DFT results

According to HSE06, the F_O–F_i center in m-hafnium oxide (charge +1, spin 1/2, on the O site with 3 Hf at a mean 2.08 Å, about C1 symmetry, nucleus: Hf with 7 O at 2.04 to 2.24 Å, 4.24 Å from the atom with the most spin) (remark: a lower, rearranged state exists; the isotropic part lacks core polarization) has a ¹⁷⁷Hf A-tensor eigenvalue of smallest magnitude of 8.53 MHz, an intermediate-magnitude principal value of the ¹⁷⁷Hf hyperfine tensor of 8.63 MHz and a largest-magnitude principal value of the ¹⁷⁷Hf hyperfine tensor of 16.7 MHz.